With transition-state theory on rev-vdW-DF2 with r²SCAN+rVV10's prefactor, we obtain for a single Nb adatom on monolayer MoS2 (remark: the same calculation in r2SCAN+rVV10 missed its lab check on barriers) a single-path hopping rate in the most favourable direction at 25 °C of 0.74 s⁻¹, a single-path hopping rate in the most favourable direction at 100 °C of 300 s⁻¹, a single-path hopping rate in the most favourable direction at 250 °C of 270000 s⁻¹ and a single-path hopping rate in the most favourable direction at 400 °C of 1.2e+07 s⁻¹.
Calculations on the gas-phase reaction Hf(CH3O)(MeCp)2(CH3) → Hf(HCHO)(MeCp)2 + CH4 with transition-state theory on ωB97M-V//PBE0-D3(BJ) with Lindemann falloff (remark: this method missed its lab check on main-group rates) yield a common logarithm of the gas-phase rate coefficient in s⁻¹ at 300 °C, N2 pressure 100 Pa of -3.2.
Calculations on a Zn atom (bonded to 4 O; 3.55 Å from the defect) at an O vacancy holding one H (charge +1; as H on metal; the missing O was bonded to 3 In and 1 Zn; nearest metals In at 1.8 Å, In at 2.5 Å, In at 2.8 Å, In at 2.9 Å and Zn at 3.0 Å) in amorphous InGaZnO4 of low density (5.53 g/cm³) with DFT (r2SCAN) (remark: not checked against measurements; a learned potential made the glass; without the cell's charged background, about 0.2 eV higher per unit of positive charge; with the core hole its sign may differ) yield an initial-state Zn 1s core-level binding energy shift relative to the Zn average in the defect-free film of -0.13 eV and a Zn 1s binding energy shift in the initial-state approximation, relative to the same atom without the defect of -0.08 eV.
Calculations on P migration by the interstitial mechanism in beta-Si3N4 (space group P63/m) (path: the lowest for long-range travel along one line, charge +1) with DFT (r2SCAN) (remark: a rival form or path lies close; a doubtful electronic state; it may have changed its form; not checked against measurements) yield a migration barrier Em (ε_biaxial = -2%, (001) plane) of 0.278 eV and an activation energy for migration in the most favorable orientation, uniaxially stressed along [100] to -1% strain of 0.275 eV.
Calculations on an ordered monolayer of the thiol C12H10S (R-SH → RS* + ½ H2, R = biphenyl-4-yl) on bare Au(111) (3.92 molecules per nm², 2 per cell) with rev-vdW-DF2 (remark: not checked against measurements; without the herringbone reconstruction) yield a work function of the surface without the monolayer of 5.49 eV.
Calculations on the (111) surface of NiSi (space group Pnma) (outer planes as cut: Ni/Si/Si/Ni at depths of 0.0/0.1/0.2/0.3 Å, axes: 5.2 × 3.4 × 5.6 Å) with RPBE//rev-vdW-DF2 (remark: not checked against measurements) yield a WF of 4.59 eV. As measured, NiSi (Pnma) has a work function of 4.7 eV.
Calculations on a free-standing (100) film of 4 cation layers cut from polar orthorhombic (Pca21) HfO2 (polar axis c, bare) with r²SCAN+rVV10 (remark: this method missed its lab check) yield a relative change in interlayer spacing from the bulk value for cation layers 1 and 2 (layer 1 at the surface, mean of the two faces) of 1.9 % and a relative change in interlayer spacing from the bulk value for cation layers 2 and 3 (layer 1 at the surface, mean of the two faces) of 2.1 %.
Calculations on the gas-phase reaction Hf(CH3O)3Cp + cyclo[NHSiH2NHSiH2] → Hf(cyclo[NSiH2NHSiH2])(CH3O)3 + CpH (second reactant: a molecular model of a silazane ring of two Si; surface modeled: silicon nitride) with ωB97X-D3(BJ) yield a Hf–N internuclear separation for the new bond in the first-listed product of 2.05 Å, a Mayer bond order (MBO) of the newly formed Hf–N bond in the first product of 0.93, a partial atomic charge (Hirshfeld) on Hf in product 1 of 0.88 e, a r_H–C (new bond in product 2) of 1.11 Å and a H–C Mayer bond order in the second product (new bond) of 0.92.